Computed values

HSE06-D3//r2SCAN+rVV10 gives BF3 adsorbed on β-Si3N4(0001) with 6.0 NH2 and 6.0 NH per nm² (coverage 0.67 per nm², intact) (remark: not checked against measurements) an adsorption energy, defined as E(adsorbate/surface) − E(surface) − E(free adsorbate) of -1.44 eV. HSE06-D3//r2SCAN+rVV10 predicts that Mo(NMe2)4 adsorbed on α-cristobalite SiO2(101) with 2.4 OSiMe3 and 2.4 OH per nm² (molecular adsorption, coverage 0.61 nm⁻²) (remark: not checked against measurements; one of several forms of this termination) has an adsorption energy, defined as E(adsorbate/surface) − E(surface) − E(free adsorbate) of -0.71 eV. RPBE predicts that MeSH adsorbed on bare Rh(111) (molecular adsorption, coverage 1.01 nm⁻²) (remark: the same calculation in r2SCAN+rVV10 missed its lab check; at best metastable, as a reacted form is lower in r2SCAN+rVV10) has an adsorption energy, defined as E(adsorbate/surface) − E(surface) − E(free adsorbate) of -0.65 eV. rev-vdW-DF2//r2SCAN+rVV10 gives HCl on an initially clean TiO2(101) surface, anatase polymorph (molecular adsorption, coverage 0.86 nm⁻²) (remark: not checked against measurements) an adsorption energy, defined as E(adsorbate/surface) − E(surface) − E(free adsorbate) of -0.49 eV. optB88-vdW//rev-vdW-DF2 gives HCN(ads) on the mixed Sc–Si termination of ScSi(010) (unit cell edges c < a < b) (remark: the same calculation in rev-vdW-DF2 missed its lab check) an energy of adsorption (negative = exothermic) of -1.86 eV and a formation energy referenced to gas-phase CH4, NH3 and H2 of 1.23 eV. ωB97M-V//r2SCAN+rVV10 predicts that HNEtMe adsorbed on bare α-Al2O3(0001) (molecular adsorption, coverage 0.73 nm⁻²) has an adsorption energy, defined as E(adsorbate/surface) − E(surface) − E(free adsorbate) of -2.29 eV. RPBE-D3//r2SCAN+rVV10 gives pyridine adsorbed on hydroxylated monoclinic HfO2(001), with 7.6 bridging OH per nm² (molecular adsorption, coverage 0.95 nm⁻²) (remark: not checked against measurements) an adsorption energy, defined as E(adsorbate/surface) − E(surface) − E(free adsorbate) of -0.82 eV. HSE06-D3//r2SCAN+rVV10 gives TiI4/Si(100)-p(2×2), clean surface with buckled dimers (molecular adsorption, coverage 0.85 nm⁻²) (remark: the same calculation in r2SCAN+rVV10 missed its lab check; at best metastable, as a reacted form is lower in r2SCAN+rVV10) an adsorption energy, defined as E(adsorbate/surface) − E(surface) − E(free adsorbate) of -3.67 eV. r2SCAN+rVV10 gives ethanol on the clean Cu(100) surface (molecular adsorption, coverage 0.99 nm⁻²) (remark: this method missed its lab check) an adsorption energy, defined as E(adsorbate/surface) − E(surface) − E(free adsorbate) of -0.73 eV. RPBE//rev-vdW-DF2 gives Al(CH3)2Cl on Al-terminated θ-CuAl2(001) (remark: the same calculation in rev-vdW-DF2 missed its lab check) an energy of adsorption (negative = exothermic) of -0.57 eV and a formation energy referenced to solid Al and gas-phase CH4, HCl and H2 of -0.32 eV. r2SCAN+rVV10 predicts that adsorbed Cl atom on the bare (110) surface of IrO2 (adsorbate loading of 0.83 per nm²) (remark: this method missed its lab check; the thin slab distorts) has an adsorption energy, defined as E(adsorbate/surface) − E(surface) − E(free adsorbate) of -3.48 eV and an adsorption energy relative to ½ Cl2 of -2.17 eV. RPBE-D3//r2SCAN+rVV10 predicts that adsorbed H atom on the bare (110) surface of In0.5Ga0.5As (adsorbate loading of 0.69 per nm²) (remark: the same calculation in r2SCAN+rVV10 missed its lab check; the alloy is an ordered stand-in) has an adsorption energy, defined as E(adsorbate/surface) − E(surface) − E(free adsorbate) of -1.81 eV and an adsorption energy relative to ½ H2 of 0.48 eV. RPBE-D3//r2SCAN+rVV10 gives HCl adsorbed on fluorinated rutile SnO2(110), with 4.7 terminal F and 4.7 bridging F per nm² (coverage 0.78 per nm², intact) (remark: not checked against measurements; depends on the slab's thickness) an adsorption energy, defined as E(adsorbate/surface) − E(surface) − E(free adsorbate) of -0.26 eV. rev-vdW-DF2 predicts that SiCl2F2 on Si-terminated NiSi2(111) (remark: this method missed its lab check) has an energy of adsorption (negative = exothermic) of -0.32 eV and a formation energy w.r.t. HF(g) + SiH4(g) + HCl(g) + H2(g) of -4.45 eV. optB88-vdW//rev-vdW-DF2 gives AlBr on Al-terminated Al3Ta(110) (remark: the same calculation in rev-vdW-DF2 missed its lab check; the surface itself rearranges; some starts fell apart, so it may be short-lived) an energy of adsorption (negative = exothermic) of -1.49 eV and a formation energy referenced to solid Al and gas-phase HBr and H2 of -1.30 eV. ωB97M-V//r2SCAN+rVV10 predicts that CO over fluorinated c-In2O3(111) (bixbyite, 3.4 F_br per nm²) (molecular adsorption, coverage 0.56 nm⁻²) (remark: not checked against measurements; a bond of the surface opens) has an adsorption energy, defined as E(adsorbate/surface) − E(surface) − E(free adsorbate) of -0.15 eV.